Calculated properties

| Crystal | System | Functional | Remark | Result |
|---|---|---|---|---|
| C on N's site beside a vacancy of N in free-standing monolayer h-BN | - | HSE06 | such sites, shapes and spins missed their lab check | total magnetic moment (spin only) in charge state +1 1 Bohr magnetons; nearest-neighbour C–B distance in charge state +1 1.50 Å; Bader charge of the C atom in charge state +1 -2.12 e; total magnetic moment (spin only) in charge state 0 0.0 Bohr magnetons; nearest-neighbour C–B distance in charge state 0 1.42 Å; Bader charge of the C atom in charge state 0 -2.61 e |
| a-HfO<sub>2</sub> on a-In<sub>2</sub>O<sub>3</sub> | Hf atom (bonded to 6 O at 2.11 to 2.23 Å and 1 F at 2.11 Å; bonded to the added F; 5.2 Å into the amorphous HfO2 from the interface) at an O vacancy with added F (charge +1; 5.5 Å into the amorphous HfO2 from the interface) in a stack | r²SCAN ΔSCF on HSE06 geometries | atoms' shifts narrowly missed their lab check; one small model of the interface; the frozen core made Hf's shifts 21% too large in test molecules | Hf 4f CLS vs. mean BE inside defect-free a-HfO<sub>2</sub> 0.72 eV |
| (0001) GaN capped with Al<sub>2</sub>O<sub>3</sub> | N atom (bonded to 3 Ga at 1.84 Å; 2.1 Å from the defect's centre; 6.1 Å into the GaN from the interface at the N face (000-1) of GaN) at a Ga vacancy (charge -3; 6.1 Å into the GaN from the interface at the Ga face (0001) of GaN) in a stack | r²SCAN ΔSCF on HSE06 geometries | atoms' shifts narrowly missed their lab check; one small model of the interface; the glass has partly ordered | ΔBE (N 1s, same atom, with defect minus without) -2.50 eV |
| a-Al<sub>2</sub>O<sub>3</sub> on a-InGa<sub>3</sub>Zn<sub>2</sub>O<sub>8</sub> | O atom (bonded to 2 Al at 1.73 to 1.75 Å with an angle of 98°; 1.6 Å from the defect's centre; 2.7 Å into the amorphous Al2O3 from the interface) at an O vacancy (charge +2; 1.2 Å into the amorphous Al2O3 from the interface) in a stack | PBEsol ΔSCF on HSE06 geometries | atoms' shifts narrowly missed their lab check; one small model of the interface; includes a wider rearrangement of the stack; atoms move off their sites | O 1s CLS vs. mean BE inside defect-free a-Al<sub>2</sub>O<sub>3</sub> -0.78 eV; O 1s initial-state shift with respect to the average binding energy in the interior of the amorphous Al<sub>2</sub>O<sub>3</sub> without the defect -0.55 eV; core-hole relaxation contribution to the O 1s chemical shift vs. the defect-free a-Al<sub>2</sub>O<sub>3</sub> interior average -0.23 eV |
| periodic anatase TiO<sub>2</sub>/ZrO<sub>2</sub> (100) heterostructure | 3 and 1 cation planes in turn, stress-free, space group P21/m, the ideal anatase cell's axes, single domain at 0 K and fixed strain | PBEsol | the same calculation in r2SCAN+rVV10 missed its lab check | lowest principal static dielectric constant 25.4; middle principal value of the diagonalised static permittivity tensor 68.2; ε<sub>static</sub> (largest eigenvalue) 79.9 |
| polar o-ZrO<sub>2</sub> with 6.25% of the cations replaced by Ga and 1.56% of the O sites left vacant as compensation | lattice-matched to the polar phase's (111) plane under 0% biaxial strain, own minimum-energy orientation, cation disorder from a single Zr<sub>30</sub>Ga<sub>2</sub>O<sub>63</sub> SQS | r2SCAN | not checked against measurements | energy difference from the polar Pca2_1 film, E − E<sub>film</sub>(Pca2_1) 0.0 meV per formula unit |
| H interstitial near the o-HfO<sub>2</sub>(100)/a-SiO<sub>2</sub> interface | 1.9 Å into the amorphous SiO2 from interface 1, bonded to 1 O at charge +1, bonded to 1 Si at charge -1, Fermi level at the VBM of orthorhombic HfO2, against H2 molecules | r2SCAN | one site in one model; not checked against measurements | ΔE<sub>f</sub>, charge state +1 -3.12 eV |
| single Fe adatom at an A step (with a square microfacet) of Pd(111) | - | transition-state theory on PBEsol | the same calculation in r2SCAN+rVV10 missed its lab check on barriers; the adatom is metastable, as it's lower once it enters or rearranges the surface | k<sub>edge</sub> per path for hopping along the step foot (T = 25 °C) 52 s⁻¹; k<sub>edge</sub> per path for hopping along the step foot (T = 100 °C) 8500 s⁻¹; k<sub>edge</sub> per path for hopping along the step foot (T = 250 °C) 2.8e+06 s⁻¹; k<sub>edge</sub> per path for hopping along the step foot (T = 400 °C) 7.1e+07 s⁻¹ |